DFT results

crystal & space group & case & method & remark & result \\
\hline
AlB$_4$N$_2$P$_3$ & R3m & - & rev-vdW-DF2 & - & calculated bandgap 0.00 eV \\
Sc$_2$CO & R-3m & - & PBEsol & - & enthalpy of formation -1.86 eV per atom \\
La$_2$PdCuO$_6$ & R-3 & +3% equibiaxial strain in (0001) & MACE-MPA-0 (machine-learned potential) & - & strain-induced change in total energy 16.56 meV atom⁻¹; average in-plane normal stress (+ tensile, − compressive) 6.958 GPa \\
MgPbZn$_2$Se$_4$ & I-42m & - & BEEF-vdW & - & calculated smallest valence-to-conduction band gap at the same k-point 1.792 eV \\
CO2-III & Cmce & at 2 GPa & rVV10 & - & electron effective mass m* 0.74 m_0 \\
NbAg$_2$ & Immm & - & PET-OMat-S (machine-learned potential) & - & shear modulus (VRH average) 25.48 GPa; polycrystalline Young's modulus (Hill) 71.70 GPa; VRH Poisson's ratio 0.407; isotropic aggregate V$_P$ 4.088 km/s; aggregate shear-wave velocity V$_S$ 1.619 km/s; θ$_D$ from elastic constants 210.1 K \\
TaRu$_8$ & I4/mmm & - & mBEEF & - & electronic density of states near the Fermi level (within about 0.2 eV) 1.077 states/eV per atom \\
PbZn2O3 & Immm & - & r2SCAN & doubtful & harmonic average of the effective mass of holes over crystal directions 0.938 m_0 \\